## ordered Sr<sub>0.5</sub>Ca<sub>0.5</sub>F<sub>2</sub> (P4/mmm), Ca-site Lu, 1 of 4 replaced
RPBE results
remark: doubtful: it includes the strain energy of another functional's geometry
substitution energy E<sub>sub</sub>: 2.76 eV

## ordered Sn<sub>0.25</sub>Si<sub>0.75</sub> (P1), Si-site P (site 9 of 9), 1 of 18 replaced
GGA-PBEsol results
substitution energy E<sub>sub</sub>: -0.09 eV

## GeSi11 (P1), B substituting for Si (site 4 of 6), 1 in 33
PET-MAD-S 1.6 (machine-learned potential) results
substitution energy E<sub>sub</sub>: 0.44 eV

## stannite Cu<sub>2</sub>HgGeS<sub>4</sub> (I-42m), Hg-site In, 1-in-4 doping, with +1.5% equibiaxial strain parallel to (001)
optB88-vdW results
remark: doubtful: it includes the strain energy of another functional's geometry
substitution energy E<sub>sub</sub>: -0.35 eV

## HfZrTiN3 (P3m1), As substituting for N (next to 3 Hf and 3 Zr), 1 in 12
GGA-PBE results
substitution energy E<sub>sub</sub>: 5.26 eV

## rock-salt PbTe (Fm-3m), As substituting for Te, 1 in 16
GGA-PBE results
remark: doubtful
substitution energy E<sub>sub</sub>: 1.27 eV

## Ga3AlN4 (Pm), Pb substituting for Al, 1 in 4
DFT-LDA results
remark: doubtful: it includes the strain energy of another functional's geometry
substitution energy E<sub>sub</sub>: 6.43 eV

## LaRu2P2 (I4/mmm), Cu substituting for Ru, 1 in 10
SevenNet-l3i5 (machine-learned potential) results
substitution energy E<sub>sub</sub>: 0.92 eV